At the r2SCAN+D3(BJ) level, a 2D sheet of TaS2 shows a DOS near E_F (about ±0.2 eV) of 0.514 states/eV per atom. According to DFT-r2SCAN, ordered BaZr0.5Ti0.5O3 (space group #123) (2/2 superlattice) has an effective mass of electrons of 0.73 m₀. According to PBE+D3(BJ), a 2D sheet of WSeTe has a ΔH_f of -0.2 eV/atom. At the DFT-PBE level, TiPtSe2Te2 (space group #156) (1/1 superlattice) (remark: doubtful: it includes the strain energy of another functional's geometry) shows a ΔH_f of -0.6 eV/atom.